DFT results

- In16Ag16PSe15S15At in P1: r2SCAN, from the elastic constants polycrystalline P-wave velocity V_P 3.63 km s⁻¹, S-wave velocity V_S of the polycrystalline aggregate 1.61 km s⁻¹, Θ_D (elastic) 180 K
- Ca8Gd15AuO32 in C2/m: r2SCAN, from the elastic constants polycrystalline P-wave velocity V_P 5.19 km s⁻¹, S-wave velocity V_S of the polycrystalline aggregate 2.60 km s⁻¹, Θ_D (elastic) 340 K